Computed values

At the SevenNet-0 (machine-learned potential) level, A-type Y2O3 in P-3m1 shows an energy relative to the Ia-3 phase of 74.65 meV/atom.

At the r2SCAN level, La2O3 in #191 shows an energy relative to the Ia-3 phase of 261.1 meV/atom.

According to PBEsol, corundum-type In2O3 in #167 (remark: doubtful: it includes the strain energy of another functional's geometry) has an energy relative to the Ia-3 phase of 24.69 meV/atom.

According to PBE, B-type Lu2O3 has an energy relative to the Ia-3 phase of 55.72 meV/atom.